Computed values

We ran DFT (PBEsol) on FeGaMn (1 1 0) [I4mm] (slab thickness = 7.3 Å) (remark: doubtful: the cells may be in different spin or electronic states, so their differences needn't come from the stated change) and found that its surface energy per unit area is 2.4 J m⁻².
When ordered Ta0.375Nb0.625N [P3m1] is calculated with r2SCAN meta-GGA, the cell parameter a is 2.948 angstrom and the unit-cell parameter c is 23.05 angstrom.
We ran HISS on a neutral Te vacancy (site 2 of 2) in La8P3NTe4 [R-3m] (32-atom cell) and found that its average DOS within approximately ±0.4 eV of the Fermi level is 0.369 states/eV per atom.
We ran r2SCAN meta-GGA on Au4Ca2O7S [P1] (middle impurity pair) and found that its pairwise interaction energy ΔE_int (positive = repulsive) is -0.123 eV.
When Cd3MgN8Ti4 [P1] is calculated with DFT (PBEsol), the harmonic mean of the directional hole effective masses is 1.398 m₀.
We ran DFT (PBEsol) on Rh substituting for Cr in C11b Cr2Al [I4/mmm] (1 in 18) and found that its substitution energy E_sub is -1.0 eV.
We ran r2SCAN meta-GGA on a neutral vacancy on the fluorine sublattice (V_F) (site 1 of 2) in F6Li2Sn [P4_2/mnm] (36-atom supercell, referenced to the pure elements) and found that its E_form is 5.0 eV.
We ran PET-OMAD-S (machine-learned potential) on Sr4In2Au6Sn7Ge [I-42m] and found that its formation energy from the elements is -0.5 eV/atom.